Q: What does LDA (VWN) give for monoclinic Bi2ScSbS3Te3 (Cm, #8) (remark: doubtful: it includes the strain energy of another functional's geometry)?
A: The Bi2Sb2S3Te3–Bi2Sc2S3Te3 mixing energy (Cm endmembers as reference) is -13.67 meV/atom.